Task: estimate the r2SCAN result for the (110) surface of RuIrSi2 in P4/mmm (10.5 Å film).
Answer: mean nearest-neighbor separation 2.457 Å, z$_{max}$ − z$_{min}$ of the slab's atomic positions 8.572 Å and closest atom–atom distance 2.368 Å

Q: What does PBE give for a cesium oxide(11$\bar{2}$0) slab in R$\bar{3}$m, no. 166 (t$_{film}$ = 10.7 Å)?
A: The electron affinity is 1.57 eV.
In the lab, Cs2O (R-3m) shows an electron affinity of 0.6 eV (n-type).

Q: What does PBEsol give for a PdTeSe(11$\bar{2}$0) slab in P3m1, no. 156 (t$_{film}$ = 3.9 Å)?
A: The surface energy per unit area is 0.60 J/m^2.

Task: estimate the HSE06@PBE result for an ordered ZnS$_{0.5}$Se$_{0.5}$(11$\bar{2}$0) slab in R3m, no. 160 (t$_{film}$ = 5.8 Å).
Answer: ionization potential (IP) 6.55 eV

Task: estimate the r2SCAN+rVV10 result for an atomically thin sheet of PdTiMoSe$_{6}$ in Cm, no. 8 (2L) (remark: doubtful).
Answer: work function φ 5.42 eV

Task: estimate the r2SCAN result for Fe2Co3Ni3 in Pmmm (remark: doubtful: the average over energy may be far from the value at the Fermi level itself, and can even change the other way).
Answer: near-Fermi-level density of states (DOS, window half-width ≈ 0.4 eV) 0.658 states/eV per atom

Q: What does PBEsol give for a substitutional silicon impurity at the aluminum site (site 1 of 4) in ordered AlP$_{0.25}$As$_{0.75}$ in R3m, no. 160 (in-plane biaxial strain of +3%, (0001) orientation (pseudocubic {111}), 1-in-16 substitution)?
A: The substitution energy E$_{sub}$ is 1.63 eV.

Q: What does SCAN give for a TaNb$_{2}$C$_{3}$(001) slab in I4/mmm, no. 139 (t$_{film}$ = 20.2 Å) (remark: doubtful: it includes the strain energy of another functional's geometry)?
A: The surface energy per unit area is 1.56 J/m^2.

Q: What does SevenNet-0+D3(BJ) (machine-learned potential) give for BiSbSe$_{2}$Te in R$\bar{3}$m, no. 166?
A: The C$_{44}$ is 16.07 GPa and the isotropic Poisson ratio (VRH) is 0.355.

Task: estimate the LDA result for Sb$_{3}$GaSe$_{4}$Te$_{2}$ in Cm, no. 8 (remark: doubtful: it includes the strain energy of another functional's geometry).
Answer: enthalpy of formation -0.21 eV atom⁻¹

Task: estimate the LAK result for a substitutional antimony impurity at the iridium site in RuIrO$_{4}$ in P$\bar{4}$2$_{1}$m, no. 113 (1 in every 4 substituted).
Answer: near-Fermi-level density of states (DOS, window half-width ≈ 0.4 eV) 0.424 states/eV per atom

Task: estimate the HSE06 result for a Mg$_{2}$AsCl(11$\bar{2}$0) slab in R3m, no. 160 (t$_{film}$ = 10.9 Å).
Answer: calculated lowest direct band-gap energy E$_{dir}$ 1.445 eV

Q: What does PET-MAD-S 1.6 (machine-learned potential) give for ordered Ga$_{0.5}$Al$_{0.5}$As in Pmn2$_{1}$, no. 31?
A: The enthalpy of formation is -0.53 eV atom⁻¹.

Q: What does LDA give for a chalcopyrite magnesium germanium arsenide(110) slab (t$_{film}$ = 8.4 Å)?
A: The calculated lowest direct band-gap energy E$_{dir}$ is 0.860 eV.

Q: What does optB86b-vdW give for Na$_{6}$Mn$_{2}$C$_{2}$AsPO$_{14}$ in Pm, no. 6?
A: The hole effective mass m$_{h}$* harmonically averaged over directions is 3.262 m_0 and the maximum local spin moment is 4.471 Bohr magnetons.

Task: estimate the MACE-MPA-0 (machine-learned potential) result for a substitutional tantalum impurity at the titanium site in cubic perovskite strontium titanate (1 in every 7 substituted).
Answer: substitution energy E$_{sub}$ 0.01 eV

Q: What does HSE06@PBE give for an atomically thin sheet of indium(I) bromide?
A: The electron affinity is 2.44 eV.

Q: What does r2SCAN give for a neutral antimony-site vacancy (4-fold site) in LaPd$_{2}$Sb$_{2}$ in P4/nmm, no. 129 (supercell size: 30 atoms)?
A: The near-Fermi-level density of states (DOS, window half-width ≈ 0.4 eV) is 0.430 states/eV per atom.

Q: What does PBEsol give for a molybdenum diphosphide(100) slab in C2/m, no. 12 (t$_{film}$ = 7.4 Å)?
A: The work function φ is 4.71 eV.

Task: estimate the PBEsol result for the (100) surface of MgZn2O3 in C2 (14.5 Å film).
Answer: mean nearest-neighbor separation 1.942 Å, z$_{max}$ − z$_{min}$ of the slab's atomic positions 12.93 Å and closest atom–atom distance 1.852 Å

Q: What does PBEsol give for ordered Si$_{0.5}$Ge$_{0.5}$ in P1, no. 1?
A: The calculated maximum bandgap in the neighbourhood of the Fermi energy is 0.441 eV and the calculated HOMO-LUMO energy gap ΔE$_{HL}$ is 0.441 eV.
As measured, Si0.5Ge0.5 (alloy, amorphous) has an optical gap of 1.43 eV (film, hydrogenated a-Si,Ge:H, about 50 at.% Ge, magnetron sputtered, Tauc plot).

Task: estimate the SCAN result for an ordered Ge$_{0.5}$Si$_{0.5}$O$_{2}$(001) slab in P2$_{1}$/c, no. 14 (t$_{film}$ = 9.4 Å) (remark: doubtful: it includes the strain energy of another functional's geometry).
Answer: surface energy per unit area 1.85 J/m^2

Task: estimate the r2SCAN result for HfSeTe in P3m1, no. 156.
Answer: near-Fermi-level density of states (DOS, window half-width ≈ 0.4 eV) 0.163 states/eV per atom

Task: estimate the rev-vdW-DF2 result for a Sn$_{2}$Ge$_{4}$Se$_{3}$Te$_{3}$(010) slab in Cm, no. 8 (t$_{film}$ = 18.8 Å).
Answer: electron affinity 4.31 eV